At the r2SCAN level, a neutral Si vacancy (site 1 of 3) in SiSn (C2) (30-atom cell, Sn-rich) (remark: doubtful: a label or description may not fit the structure that was computed) shows a formation energy of 2.5 eV.
According to WC, neutral As_{i} in InAl7P4As4 (Pm) (supercell size: 32 atoms, reference: pure elements) (remark: doubtful: it includes the strain energy of another functional's geometry) has a formation energy of 3.1 eV.
According to PBEsol, neutral H_{i} in Mg2CdZn2O5 (R-3m) (supercell size: 40 atoms, reference: pure elements) has a formation energy of 1.7 eV.
According to PBEsol, a neutral W vacancy (site 3 of 3) in V2W3CN4 (P3m1) (40-atom cell, from the pure elements) has a formation energy of -1.0 eV.
According to HSE06, neutral v_{Y} in Y2SiS (I4_1/amd) (supercell size: 32 atoms, reference: pure elements) (remark: doubtful: it includes the strain energy of another functional's geometry) has a formation energy of 5.6 eV.
At the HSE06 level, neutral C_{i} in Ba6RhSb2 (P31m) (supercell size: 27 atoms, reference: pure elements) (remark: doubtful: it includes the strain energy of another functional's geometry) shows a formation energy of 0.6 eV.
At the r2SCAN+D3(BJ)-ATM level, neutral v_{Hf} in ScHfCuGa (F-43m) (supercell size: 32 atoms, reference: pure elements) (remark: doubtful: it includes the strain energy of another functional's geometry) shows a formation energy of 1.7 eV.
At the r2SCAN level, a neutral Mg-on-Pt antisite in MgPt2Ga (P4/mmm) (32-atom cell, from the pure elements) shows a formation energy of 1.4 eV.
At the PBEsol level, neutral Y_{i} in LaY2In6 (P6/mmm) (supercell size: 27 atoms, reference: pure elements) (remark: doubtful) shows a formation energy of 2.6 eV.
At the PET-OMat-S (machine-learned potential) level, neutral As_{i} in In3PAs2 (P-3m1) (supercell size: 24 atoms, reference: pure elements) (remark: doubtful: a label or description may not fit the structure that was computed) shows a formation energy of 1.0 eV.
According to r2SCAN+D3(BJ), a neutral Cu-on-Ca antisite in Ca2Cu2PAs (P-6m2) (24-atom cell, from the pure elements) (remark: doubtful: it includes the strain energy of another functional's geometry) has a formation energy of 3.8 eV.
According to r2SCAN, a neutral Ge vacancy (site 2 of 4) in SnGe5Si2 (Amm2) (32-atom cell, from the pure elements) has a formation energy of 2.9 eV.
According to PBEsol, neutral v_{O} in SnGeSiO6 (P312) (supercell size: 27 atoms, reference: pure elements) has a formation energy of 4.6 eV.
At the PBEsol level, neutral Br_{Cl} in SrClBr (P4/nmm) (supercell size: 24 atoms, reference: pure elements) shows a formation energy of 0.5 eV.
At the LDA level, neutral v_{B} (3-fold site) in CaB2S4 (Cc) (supercell size: 42 atoms, reference: pure elements) (remark: doubtful: it includes the strain energy of another functional's geometry) shows a formation energy of 2.3 eV.
At the vdW-DF2 level, neutral v_{La} in lanthanum yttrium oxide (P-6m2) (supercell size: 30 atoms, reference: pure elements) (remark: doubtful: it includes the strain energy of another functional's geometry) shows a formation energy of 9.3 eV.